{"compound": "SnZrSi6C4Ge4", "space_group": "Amm2", "method": "GGA-PBEsol", "computed band gap [eV]": 0.00}